{"formula": "Sc2InAl2", "sg": "P4/mbm", "xc": "r²SCAN", "N_3d(EF) of Sc in states/(eV·Sc atom)": 0.47, "N_5s(EF) of In in states/(eV·In atom)": 0.018, "N_5p(EF) of In in states/(eV·In atom)": 0.11, "N_3p(EF) of Al in states/(eV·Al atom)": 0.20}
{"formula": "In3AlF6", "sg": "Fmmm", "xc": "HSE", "theoretical bandgap [eV]": 1.8}
{"formula": "Au1 In3 Y2", "sg": "Pmm2, orthorhombic", "xc": "r²SCAN", "magnetization M [μ_B/atom]": 0.1}
{"formula": "Mo5 W4 Zr1", "sg": "P4/mmm, tetragonal", "xc": "r²SCAN", "N_4d(EF) of Zr in states/(eV·Zr atom)": 0.33, "N_5d(EF) of W in states/(eV·W atom)": 0.21, "N_4d(EF) of Mo in states/(eV·Mo atom)": 0.50}
{"formula": "Al6 La2 Pt1", "sg": "P-3m1, trigonal", "xc": "r²SCAN", "ΔHf [eV per atom]": -0.6}
{"formula": "Br2 Fe2 I6 Mn1", "sg": "P-3, trigonal", "xc": "r2SCAN+U+rVV10 shifted to the HSE06 gap", "ordinary index no at 589 nm (E ⊥ c)": 3.06, "refractive index along the c axis at 589 nm": 2.66}
{"formula": "Y3Pt5Si", "sg": "Imma", "xc": "r²SCAN", "DOS(EF) [per eV per atom]": 0.44}
{"formula": "Mn3Cr3Ti2O16", "sg": "P1", "xc": "HSE", "theoretical bandgap [eV]": 2.2}